DFT results

DFT (r2SCAN) run on MoCrC2 in P-3m1, neutral C-on-Cr antisite (site 2 of 2), 32-atom cell, from the pure elements finished: E_form = 5.85 eV
hybrid DFT (HSE06) run on Ag2Zn5Al in I4/mmm, neutral Zn vacancy (next to 4 Ag and 8 Zn), 32-atom cell, from the pure elements (remark: doubtful: it includes the strain energy of another functional's geometry) finished: E_form = 0.16 eV